Computed values

crystal  case  functional  remark  A_iso(⁶⁹Ga) [MHz]  axial hyperfine coupling constant b of ⁶⁹Ga (with A∥ = a + 2b) [MHz]
wurtzite gallium(III) nitride  Fᵢ–Mg_Ga, charge -1, spin 1/2, about Cs symmetry, nucleus: Ga with 4 N at 1.89 to 1.96 Å, 1.89 Å from the atom with the most spin  DD-PBE0 on HSE06 geometries  the isotropic part lacks core polarization  -96.1  3.20
monoclinic gallium(III) oxide  Si_Ga–Be_Ga, charge +1, spin 1/2, on the Ga site with 4 O at a mean 1.84 Å and the Ga site with 4 O at a mean 1.84 Å, about Cs symmetry, nucleus: Ga with 6 O at 1.92 to 2.08 Å, 4.2 Å from the atom with the most spin, mean of 2 alike  PBEsol on HSE06 geometries  the isotropic part lacks core polarization  -9.00  0.24